reaction Zr(CH3CH(CH2)CH3)F3* → Zr(CH3C(CH2)CH3)F3* + H* on Al-terminated D023-ZrAl3(110) by optB88-vdW//rev-vdW-DF2 (remark: the same calculation in rev-vdW-DF2 missed its lab check; the barrier may be too low, as DFT didn't follow the whole path) -> reaction barrier measured from the adsorbed reactant 0.38 eV
the reaction SiH3CH3* → CH3* + SiH3* on Si-terminated C54-TiSi2(111) precovered with 5.9 I per nm², 1.36 nm² cell by rev-vdW-DF2 (remark: this method missed its lab check on clean surfaces' barriers; the layer has a lower arrangement that the search missed; DFT didn't follow the whole path) -> reaction barrier measured from the adsorbed reactant 1.59 eV, transition-state level on the energy profile, with the gas-phase reactant as zero 1.25 eV
reaction Rh(acac)(cod)* → Rh(acac)* + cod* on Rh(211) precovered with 11.2 H per nm², 1.78 nm² cell, acac: acetylacetonate, cod: 1,5-cyclooctadiene by r²SCAN+rVV10//rev-vdW-DF2 (remark: the same calculation in rev-vdW-DF2 missed its lab check on clean surfaces' barriers; a lower path may have been missed; only an estimate, as no saddle converged; the slab's lower magnetic state isn't used) -> reaction barrier measured from the adsorbed reactant 1.25 eV, transition-state level on the energy profile, with the gas-phase reactant as zero -1.81 eV
cyclo[C(CH2CH3)(SiI)CHCHCHCH]* decomposition to adsorbed ethylcyclopentadienyl and SiI* over Co/Si-terminated CoSi2(110) by r²SCAN+rVV10//rev-vdW-DF2 (remark: the same calculation in rev-vdW-DF2 missed its lab check; the barrier may be too low, as DFT didn't follow the whole path) -> reaction barrier measured from the adsorbed reactant 0.81 eV
reaction HCOOH* → HCO* + OH* on Ru(0001) precovered with 3.1 Me-amd per nm², 1.59 nm² cell, Me-amd: N,N'-dimethylacetamidinate by RPBE//rev-vdW-DF2 (remark: the reactant is unbound in this method, so this means little) -> reaction barrier measured from the adsorbed reactant 1.18 eV
SiH3Cl* → SiH3* + Cl* on the Si-terminated tetragonal WSi2(112) surface with 9.6 CO/nm² preadsorbed, slab area 1.24 × 10⁻¹⁴ cm² per cell by optB88-vdW//rev-vdW-DF2 (remark: the same calculation in rev-vdW-DF2 missed its lab check on clean surfaces' barriers; the surface itself rearranges; the layer rearranges into a lower form than its reference; an adsorbed state may be short-lived; the layer has a lower arrangement that the search missed; counts from the reactant's rearranged layer; the top may be too high, as its layer is in a higher form than the reactant's; the search may have missed a lower arrangement of the layer; may include a further rebuilding of the surface; the layer is metastable) -> reaction barrier measured from the adsorbed reactant 1.49 eV
reaction AlH(Me-amd)* → AlH* + Me-amd* on Al-terminated NiAl(100), Me-amd: N,N'-dimethylacetamidinate by optB88-vdW//rev-vdW-DF2 (remark: the same calculation in rev-vdW-DF2 missed its lab check) -> reaction barrier measured from the adsorbed reactant 0.72 eV
NH3(ads) → NH2(ads) + H(ads) on TaSi2(10-12) (Si termination, N precoverage 7.9 nm⁻²), slab area 1.53 × 10⁻¹⁴ cm² per cell by rev-vdW-DF2 (remark: this method missed its lab check on clean surfaces' barriers; the surface itself rearranges; the barrier may be too high, as the path starts above the reactants' lowest state; the layer rearranges into a higher form than its reference, and a lower one may exist; the search may have missed a lower arrangement of the layer; may include a further rebuilding of the surface) -> reaction barrier measured from the adsorbed reactant 1.34 eV, reverse activation barrier from the separately adsorbed products 2.36 eV